Relaxed structures from a DFT study of interstitial Cu at the As core of the 30° Shockley partial in AlAs (F-43m)

They can include metastable forms and reference structures, such as a clean host or a free molecule. Learned potentials proposed many of the starting structures, and made any amorphous part.

The defect in the dipole's cell (Al288As288Cu, charge -1), relaxed in r2SCAN:
577
Lattice="21.4726 -19.6914 0.9582 20.3661 19.6914 -0.876 0 0 16.0645" pbc="T T T"
As 12.514 9.419 -0.377
Al 14.851 10.231 -0.254
Al 28.774 10.262 -0.314
As 17.218 6.142 -0.206
As 24.191 6.138 -0.176
Al 19.543 6.954 -0.174
Al 26.502 6.958 -0.232
As 19.518 9.413 -0.186
As 26.471 9.415 -0.234
Al 21.84 10.232 -0.181
As 14.877 12.694 -0.227
Al 17.21 13.51 -0.151
Al 24.162 13.516 -0.176
Al 24.259 3.68 -0.121
As 21.845 12.691 -0.144
As 17.272 15.969 -0.061
As 24.2 15.976 -0.097
Al 15.149 0.411 0.031
Al 22.072 0.403 0.026
Al 19.606 16.805 -0.036
Cu 9.532 -0.633 0.089
As 12.86 -0.426 0.105
Al 26.908 -2.861 0.222
Al 12.969 -2.886 0.265
As 29.342 -6.954 0.382
Al 10.718 -6.192 0.447
As 10.691 -3.748 0.438
As 31.69 -3.599 0.369
Al 31.67 -6.084 0.473
As 8.401 -6.986 0.594
Al 6.146 -2.87 0.721
Al 34.044 -2.82 0.828
As 6.247 -0.403 0.868
Al 3.973 0.428 0.944
As 41.258 -0.423 1.079
Al 38.965 0.411 1.137
As 34.205 -0.377 1.228
As 4.24 2.883 1.208
Al 6.603 3.677 1.274
As 6.657 6.143 1.373
Al 34.543 3.749 1.477
As 34.586 6.198 1.511
Al 9.004 6.929 1.55
As 32.235 3.023 1.633
Al 11.346 10.264 1.608
As 11.429 2.821 1.675
As 13.706 6.137 1.709
Al 29.956 7.019 1.656
As 29.938 9.465 1.674
Al 13.753 3.674 1.787
Al 27.725 3.688 1.826
As 20.709 6.135 1.841
As 27.665 6.149 1.769
Al 16.037 6.953 1.788
Al 23.026 6.951 1.831
As 16.023 9.415 1.766
As 22.995 9.408 1.823
Al 18.352 10.231 1.82
Al 25.31 10.226 1.783
As 25.3 12.68 1.819
As 30.078 -0.43 1.916
As 18.458 2.862 1.889
As 25.422 2.861 1.891
Al 20.776 3.677 1.9
As 18.368 12.691 1.857
Al 20.693 13.514 1.874
Al 23.071 16.812 1.936
As 23.259 -0.421 2.034
Al 18.593 0.408 2.037
Al 25.564 0.404 2.001
As 20.747 15.974 1.961
As 16.288 -0.412 2.073
Al 11.712 0.404 2.122
As 18.754 -16.817 2.211
Al 21.07 -15.987 2.174
As 21.143 -13.526 2.249
Al 21.14 -6.148 2.247
As 21.082 -3.691 2.175
Al 16.421 -2.868 2.196
Al 23.399 -2.875 2.18
Al 16.527 -12.688 2.307
Al 23.466 -12.706 2.259
As 16.533 -10.233 2.328
As 23.492 -10.245 2.283
Al 18.846 -9.42 2.284
Al 25.821 -9.433 2.326
As 18.825 -6.963 2.263
As 25.813 -6.972 2.295
Al 14.173 -6.149 2.337
As 14.119 -3.693 2.283
As 28.098 -3.691 2.269
Al 30.42 -2.831 2.305
Al 32.208 0.67 2.301
Al 11.888 -9.422 2.447
Al 28.141 -6.149 2.365
As 9.554 -0.574 2.404
As 30.497 -10.281 2.467
As 11.865 -6.968 2.462
As 32.839 -6.947 2.513
Al 9.555 -2.971 2.499
Al 7.242 -6.192 2.624
Al 35.183 -6.159 2.728
As 7.249 -3.75 2.698
As 35.238 -3.698 2.817
Al 37.592 -2.887 2.913
Al 7.435 0.433 2.899
As 2.858 -0.414 2.966
Al 0.561 0.418 3.029
As 37.808 -0.432 3.121
Al 35.509 0.371 3.219
As 7.784 2.857 3.299
As 35.662 2.853 3.444
Al 33.43 7.005 3.532
Al 10.168 3.586 3.611
As 10.176 6.075 3.594
As 12.512 9.415 3.64
Al 31.142 3.829 3.674
As 31.102 6.262 3.66
Al 12.506 6.937 3.693
Al 28.78 10.25 3.702
As 14.95 2.853 3.83
As 28.888 2.862 3.823
As 17.214 6.135 3.811
As 24.193 6.137 3.837
Al 19.539 6.951 3.843
Al 26.504 6.962 3.782
As 19.516 9.41 3.83
As 26.472 9.417 3.781
Al 14.847 10.233 3.763
Al 21.838 10.229 3.836
As 14.869 12.699 3.791
Al 24.163 13.513 3.844
As 21.95 2.859 3.916
Al 17.276 3.677 3.879
Al 24.257 3.679 3.892
As 21.845 12.689 3.873
Al 17.203 13.511 3.867
As 24.206 15.975 3.926
As 19.791 -0.417 4.039
As 26.692 -0.421 4.042
Al 22.091 0.403 4.026
Al 28.994 0.383 3.961
As 17.259 15.972 3.963
Al 19.592 16.806 3.981
Al 15.124 0.402 4.085
As 22.221 -16.811 4.174
Al 17.597 -15.996 4.232
Al 24.554 -15.985 4.181
As 17.604 -3.694 4.198
As 24.578 -3.698 4.209
Al 19.91 -2.872 4.171
Al 26.899 -2.869 4.244
As 12.822 -0.428 4.195
As 17.669 -13.53 4.299
As 24.628 -13.523 4.267
Al 19.983 -12.707 4.263
Al 26.964 -12.713 4.331
As 20.003 -10.245 4.288
As 26.996 -10.245 4.347
Al 15.373 -9.423 4.344
Al 22.323 -9.427 4.287
As 15.351 -6.971 4.326
As 22.309 -6.968 4.263
Al 24.633 -6.156 4.289
Al 17.659 -6.149 4.269
Al 12.964 -2.884 4.302
As 13.065 -10.242 4.424
As 29.345 -6.949 4.398
As 31.703 -3.59 4.381
Al 29.332 -9.428 4.451
Al 10.71 -6.177 4.502
Al 31.674 -6.079 4.487
As 10.676 -3.722 4.536
As 8.4 -6.994 4.614
Al 6.159 -2.891 4.745
Al 34.08 -2.852 4.83
As 6.331 -0.424 4.916
Al 32.276 0.67 4.889
Al 4.032 0.421 4.987
As 41.215 -0.42 5.094
Al 38.917 0.412 5.166
As 4.246 2.88 5.23
As 34.411 -0.444 5.261
Al 6.597 3.69 5.299
As 6.655 6.152 5.393
Al 34.565 3.753 5.473
As 34.593 6.2 5.52
Al 9.002 6.934 5.567
Al 11.345 10.266 5.623
As 11.39 2.778 5.701
As 32.277 3 5.653
As 13.693 6.114 5.726
Al 29.95 7.018 5.687
As 29.938 9.459 5.698
Al 13.735 3.644 5.804
Al 27.715 3.688 5.815
As 27.659 6.148 5.782
Al 16.027 6.941 5.804
Al 23.029 6.95 5.846
As 16.017 9.405 5.779
As 22.994 9.406 5.839
Al 18.347 10.224 5.835
Al 25.309 10.219 5.801
As 25.297 12.673 5.84
As 18.47 2.863 5.901
As 25.414 2.86 5.904
Al 20.784 3.679 5.916
As 20.713 6.136 5.856
As 18.364 12.684 5.87
Al 20.688 13.509 5.888
Al 23.058 16.809 5.95
As 30.273 -0.364 5.961
Al 18.645 0.41 6.037
Al 25.532 0.403 6.029
As 20.738 15.969 5.972
As 16.361 -0.425 6.058
As 23.238 -0.424 6.056
As 18.741 -16.816 6.227
Al 21.062 -15.986 6.19
As 21.081 -3.693 6.192
Al 16.451 -2.881 6.205
Al 23.395 -2.878 6.197
Al 11.657 0.368 6.244
As 21.138 -13.524 6.265
Al 16.532 -12.687 6.319
Al 23.463 -12.702 6.275
As 16.534 -10.234 6.343
As 23.492 -10.24 6.299
Al 18.847 -9.42 6.299
Al 25.822 -9.427 6.346
As 18.825 -6.964 6.279
As 25.821 -6.963 6.312
Al 14.194 -6.177 6.345
Al 21.14 -6.149 6.264
As 14.158 -3.723 6.279
As 28.122 -3.668 6.282
Al 30.45 -2.794 6.318
Al 11.903 -9.472 6.449
As 11.901 -7.036 6.449
Al 28.151 -6.134 6.381
As 30.496 -10.278 6.483
As 32.835 -6.946 6.529
Al 7.241 -6.211 6.646
Al 9.546 -3.019 6.633
As 7.233 -3.767 6.736
Al 35.178 -6.158 6.754
As 35.223 -3.697 6.857
Al 37.574 -2.879 6.938
As 2.83 -0.415 6.957
Al 0.544 0.422 7.021
Al 7.355 0.43 7.01
As 37.755 -0.419 7.169
As 9.54 -0.613 7.268
Al 35.457 0.436 7.302
As 7.774 2.856 7.32
As 35.658 2.894 7.472
Al 10.166 3.596 7.638
As 10.172 6.081 7.61
Al 33.432 6.986 7.55
Al 31.119 3.759 7.666
As 31.111 6.208 7.668
Al 12.505 6.937 7.708
As 12.511 9.415 7.655
Al 28.773 10.241 7.721
As 14.969 2.855 7.838
As 28.852 2.884 7.83
As 17.219 6.141 7.825
Al 26.502 6.95 7.801
As 19.515 9.411 7.846
As 26.469 9.406 7.799
Al 14.848 10.227 7.778
As 14.873 12.691 7.804
Al 29.025 0.434 7.913
As 21.954 2.858 7.935
Al 17.288 3.684 7.889
Al 24.262 3.679 7.911
As 24.19 6.135 7.855
Al 19.543 6.953 7.858
Al 21.836 10.227 7.852
As 21.836 12.685 7.89
Al 17.205 13.508 7.88
Al 24.153 13.505 7.861
As 24.173 15.962 7.942
As 26.725 -0.412 8.031
As 17.263 15.967 7.97
Al 19.593 16.804 7.995
As 12.998 -0.469 8.133
As 19.792 -0.417 8.068
Al 15.243 0.41 8.057
Al 22.089 0.402 8.055
As 22.216 -16.808 8.188
Al 24.55 -15.981 8.199
As 17.611 -3.698 8.22
As 24.584 -3.691 8.224
Al 19.915 -2.873 8.19
Al 17.601 -15.986 8.255
As 17.668 -13.523 8.318
As 24.624 -13.521 8.282
Al 19.983 -12.702 8.281
As 20.003 -10.241 8.306
Al 22.324 -9.424 8.304
As 15.355 -6.98 8.349
As 22.311 -6.964 8.28
Al 17.662 -6.154 8.289
Al 24.635 -6.15 8.305
Al 13.022 -2.932 8.3
Al 26.907 -2.862 8.254
Al 26.963 -12.717 8.355
As 13.064 -10.26 8.448
As 26.995 -10.249 8.367
Al 15.372 -9.434 8.363
As 29.34 -6.952 8.415
As 31.69 -3.598 8.402
Al 29.329 -9.429 8.468
Al 10.752 -6.315 8.489
Al 31.669 -6.083 8.505
As 10.786 -3.905 8.499
As 8.405 -7.01 8.631
Al 6.112 -2.895 8.764
Al 34.044 -2.82 8.859
As 6.151 -0.426 8.942
Al 3.906 0.442 9.011
As 41.236 -0.423 9.1
Al 38.949 0.413 9.163
As 34.206 -0.375 9.258
As 4.231 2.888 9.251
Al 6.601 3.669 9.332
As 6.654 6.137 9.417
Al 34.542 3.748 9.511
As 34.585 6.196 9.549
Al 9 6.93 9.588
Al 11.345 10.264 9.64
As 11.444 2.811 9.696
As 32.234 3.021 9.667
As 13.708 6.136 9.738
Al 29.955 7.007 9.689
As 29.941 9.45 9.708
As 9.602 -0.626 9.824
Al 13.767 3.673 9.813
As 27.663 6.143 9.802
Al 16.039 6.953 9.82
As 16.022 9.414 9.798
Al 25.313 10.225 9.815
As 18.47 2.865 9.917
As 25.421 2.86 9.925
Al 20.784 3.681 9.931
Al 27.724 3.683 9.86
As 20.713 6.138 9.872
Al 23.03 6.953 9.863
As 22.997 9.41 9.855
Al 18.35 10.229 9.852
As 18.362 12.689 9.889
As 25.306 12.68 9.851
Al 20.685 13.51 9.907
As 30.077 -0.43 9.95
Al 25.564 0.403 10.037
As 20.727 15.969 9.993
Al 23.045 16.807 9.972
As 16.357 -0.42 10.094
As 23.26 -0.42 10.073
Al 11.804 0.39 10.07
Al 18.641 0.411 10.068
As 18.747 -16.815 10.243
Al 21.062 -15.983 10.208
As 21.084 -3.69 10.212
Al 16.457 -2.877 10.226
Al 23.4 -2.875 10.214
As 21.137 -13.522 10.281
Al 16.526 -12.69 10.341
Al 23.461 -12.703 10.292
As 23.488 -10.242 10.316
Al 18.845 -9.421 10.318
As 18.826 -6.964 10.3
As 25.811 -6.97 10.329
Al 21.141 -6.148 10.282
As 14.169 -3.724 10.312
As 28.097 -3.69 10.303
Al 30.419 -2.831 10.338
Al 32.209 0.669 10.335
As 16.532 -10.235 10.366
Al 25.818 -9.431 10.363
Al 14.197 -6.179 10.367
Al 28.139 -6.148 10.399
Al 9.589 -3.034 10.442
As 30.494 -10.28 10.5
Al 11.907 -9.483 10.481
As 11.909 -7.05 10.493
As 32.837 -6.947 10.545
Al 7.25 -6.192 10.655
As 7.262 -3.743 10.726
Al 35.181 -6.16 10.76
As 35.235 -3.699 10.849
Al 37.588 -2.886 10.946
Al 7.494 0.373 10.867
As 2.782 -0.42 10.997
Al 0.508 0.424 11.06
As 37.804 -0.432 11.154
Al 35.506 0.371 11.252
As 7.826 2.804 11.322
As 35.659 2.853 11.48
Al 10.2 3.583 11.647
As 10.183 6.073 11.62
Al 33.433 7 11.577
Al 31.142 3.827 11.709
As 31.102 6.26 11.696
Al 12.511 6.94 11.723
As 12.513 9.417 11.671
Al 28.781 10.249 11.732
As 17.22 6.141 11.841
Al 26.504 6.961 11.814
As 26.473 9.417 11.813
Al 14.848 10.235 11.795
As 14.867 12.7 11.823
As 14.965 2.862 11.856
As 28.888 2.861 11.857
Al 17.287 3.683 11.907
Al 24.257 3.68 11.925
As 24.193 6.138 11.87
Al 19.544 6.954 11.875
As 19.519 9.412 11.861
Al 21.84 10.23 11.867
As 21.845 12.689 11.903
Al 17.202 13.512 11.901
Al 24.162 13.514 11.873
As 24.2 15.973 11.947
Al 28.993 0.383 11.996
As 21.95 2.86 11.95
As 17.254 15.971 11.997
Al 19.586 16.805 12.017
As 12.885 -0.438 12.132
As 19.793 -0.415 12.09
As 26.691 -0.421 12.078
Al 15.165 0.41 12.065
Al 22.092 0.404 12.068
As 22.209 -16.807 12.208
Al 24.544 -15.979 12.222
As 17.609 -3.692 12.245
As 24.577 -3.696 12.245
Al 19.914 -2.871 12.21
Al 17.593 -15.994 12.267
As 17.666 -13.529 12.335
As 24.622 -13.518 12.301
Al 19.98 -12.705 12.298
As 20.001 -10.243 12.324
Al 22.321 -9.425 12.321
As 22.308 -6.966 12.299
Al 24.632 -6.153 12.324
Al 17.662 -6.148 12.309
Al 12.989 -2.897 12.299
Al 26.898 -2.868 12.279
Al 26.962 -12.717 12.372
As 26.996 -10.248 12.382
Al 15.374 -9.424 12.385
As 15.355 -6.971 12.375
As 29.344 -6.95 12.43
As 31.703 -3.59 12.414
As 13.069 -10.249 12.481
Al 29.331 -9.429 12.485
Al 10.73 -6.219 12.486
Al 31.674 -6.08 12.519
As 10.72 -3.779 12.471
As 8.407 -6.995 12.642
Al 6.146 -2.872 12.768
Al 34.08 -2.852 12.863
As 6.268 -0.406 12.888
Al 32.278 0.669 12.924
Al 3.986 0.425 12.98
As 41.2 -0.421 13.138
Al 38.907 0.412 13.204
As 34.413 -0.445 13.296
As 4.248 2.879 13.255
Al 6.619 3.649 13.324
As 6.663 6.124 13.418
Al 34.565 3.755 13.511
As 34.593 6.202 13.565
Al 9.005 6.924 13.597
As 11.44 2.814 13.723
As 32.277 3 13.688
Al 29.95 7.025 13.721
As 29.938 9.468 13.731
Al 11.345 10.264 13.655
As 9.496 -0.572 13.831
Al 13.759 3.673 13.833
Al 27.715 3.691 13.849
As 13.709 6.137 13.756
As 27.66 6.152 13.816
Al 16.039 6.954 13.835
As 16.024 9.415 13.811
Al 25.313 10.228 13.832
As 18.465 2.865 13.936
As 25.414 2.862 13.938
Al 20.781 3.679 13.949
As 20.713 6.137 13.889
Al 23.03 6.953 13.879
As 22.998 9.41 13.871
Al 18.353 10.23 13.867
As 18.369 12.689 13.902
As 25.305 12.682 13.866
Al 20.693 13.513 13.92
As 30.275 -0.363 13.994
As 20.745 15.972 14.003
Al 23.066 16.811 13.978
As 16.315 -0.413 14.1
As 23.235 -0.423 14.097
Al 11.693 0.38 14.118
Al 18.614 0.41 14.078
Al 25.53 0.405 14.066
Al 21.056 -15.984 14.225
As 21.078 -3.691 14.233
Al 16.433 -2.869 14.24
Al 23.393 -2.876 14.234
As 18.737 -16.816 14.261
As 21.136 -13.523 14.299
Al 23.461 -12.7 14.309
As 23.492 -10.239 14.332
Al 18.846 -9.418 14.337
As 18.823 -6.961 14.32
As 25.821 -6.962 14.344
Al 21.138 -6.148 14.301
As 14.136 -3.698 14.321
As 28.123 -3.669 14.315
Al 16.532 -12.685 14.357
As 16.533 -10.23 14.385
Al 25.822 -9.426 14.377
Al 14.182 -6.155 14.381
Al 28.151 -6.134 14.414
Al 30.45 -2.794 14.351
As 30.497 -10.285 14.514
Al 11.895 -9.441 14.493
As 11.883 -6.995 14.494
Al 9.547 -2.93 14.477
As 32.835 -6.947 14.562
Al 7.246 -6.185 14.668
As 7.253 -3.741 14.743
Al 35.178 -6.158 14.787
As 35.223 -3.697 14.891
Al 7.494 0.399 14.939
Al 37.575 -2.879 14.974
As 2.837 -0.415 14.981
Al 0.551 0.421 15.056
As 37.758 -0.421 15.212
Al 35.46 0.434 15.339
As 7.805 2.836 15.348
As 35.66 2.892 15.507
As 10.181 6.08 15.639
Al 33.427 7.006 15.588
Al 10.182 3.592 15.659
Al 31.12 3.765 15.699
As 31.111 6.216 15.701
Al 12.51 6.942 15.74
Al 29.027 0.436 15.945
As 14.96 2.863 15.876
As 28.853 2.887 15.862
Al 17.281 3.683 15.925
As 21.949 2.859 15.969
As 19.766 -0.415 16.107
As 26.727 -0.411 16.063
As 22.22 -16.809 16.216
Al 24.555 -15.983 16.224
Al 19.9 -2.87 16.226
Al 17.603 -15.987 16.289
As 24.628 -13.522 16.311
Al 19.985 -12.703 16.316
As 20.006 -10.242 16.339
Al 22.325 -9.424 16.337
As 22.313 -6.965 16.313
Al 17.651 -6.144 16.324
Al 24.637 -6.15 16.337
As 17.591 -3.687 16.259
As 24.586 -3.691 16.257
As 17.67 -13.524 16.352
Al 26.968 -12.723 16.375
As 26.997 -10.253 16.393
Al 15.365 -9.418 16.399
As 15.339 -6.961 16.388
As 13.053 -10.232 16.492
Al 29.331 -9.432 16.498
